First-principles data

crystal  space group  case  theory  result
Bi2MoO6  Cmce  (110) surface, ending in O over Bi, O and MoO2  r²SCAN  displacement of surface oxygen atoms away from the middle of the slab -0.09 Å
magnesia  -  fluorine-hydrogen pair (F<sub>O</sub>–H<sub>i</sub>)  PBE0  binding energy of the complex for (F<sub>O</sub>-H<sub>i</sub>)[2+] formed from F<sub>O</sub>[1+] + H<sub>i</sub>[1+] (> 0 is attractive) -0.38 eV; binding energy of the complex for (F<sub>O</sub>-H<sub>i</sub>)[0] formed from F<sub>O</sub>[1+] + H<sub>i</sub>[1-] (> 0 is attractive) 1.91 eV